Computed values

Formula & Space group & Functional & Result \\
\hline
CaPtSb & Pnma, orthorhombic & r2SCAN+rVV10 & net moment 0.00 μB per atom \\
CaB$_2$C$_6$ & Cmmm, orthorhombic & r²SCAN & density 2.15 g/cm³; energy above competing phases 26 meV/atom; cohesive energy 6.91 eV/atom; states at Fermi level 0.00 per eV per atom \\
AgCoF$_6$ & P-1, triclinic & r2SCAN+U+rVV10 & energy of formation -1.62 eV per atom \\
NaAlTe$_2$ & I4/mcm, tetragonal & HSE06 with spin-orbit coupling & excess of the least direct gap over the band gap by HSE06 with spin-orbit coupling 0.11 eV; narrowing of HSE06's band gap by spin-orbit coupling 0.11 eV \\